We ran hybrid DFT (HSE06) on P_Ga[0] (site 4 of 4) in Ga6N5P [R3] (supercell of 24 atoms) and found that its calculated largest energy gap near the Fermi level is 1.316 eV and its calculated highest occupied to lowest unoccupied eigenvalue gap is 1.316 eV.